Ge$_5$O$_{25}$As$_6$(11$\bar{2}$0) surface (R$\bar{3}$, no. 148) | HSE06, as a correction to r2SCAN+rVV10 | ionisation energy by HSE06: 11.38 eV
Na$_4$Ga$_3$Ge$_3$O$_{13}$H (Cc, no. 9) | DFT-r2SCAN | magnetic moment: 0.00 μB/atom
SnCrO$_4$F$_2$ (C2/m, no. 12) | r2SCAN+rVV10 | volume: 13.5 Å³/atom
LiMg2Al2PTe4 (C2221) | DFT-r2SCAN | density: 3.73 g/cm³ | energy above competing phases: 90 meV/atom | cohesive energy: 3.29 eV/atom
B2 GaIr(1 1 0) surface | DFT-r2SCAN (remark: on (110), nearest to Ir) | barrier to splitting gaseous H2 in r2SCAN: 0.18 eV | transition-state energy for splitting H2 in r2SCAN: 0.18 eV | energy of H2's fragments side by side in r2SCAN: -0.78 eV
Pt$_2$CsSi$_2$(0 0 1) surface (I4/mmm, no. 139), alternative termination | DFT-r2SCAN | surface energy: 0.56 J/m2
Cu$_2$PdCo$_{12}$ (C2/m, no. 12) | DFT-r2SCAN | shear modulus: 86 GPa | Young's modulus: 225 GPa
Li$_2$HfO$_3$ (lithium metahafnate) (C2/c, no. 15), O monovacancy ($\mathrm{V_{O}}$) | r2SCAN, against HSE06's band edges | O vacancy's donor level below the conduction-band bottom: 1.44 eV | defect's acceptor level, above the valence-band top: 5.87 eV